rock-salt MgS [Fm-3m] by PET-OMAD-S (machine-learned potential) -> E − E_ZB -78.65 meV atom⁻¹
CoN [P6_3mc] by rSCAN (remark: doubtful: it includes the strain energy of another functional's geometry) -> E − E_ZB 55.62 meV atom⁻¹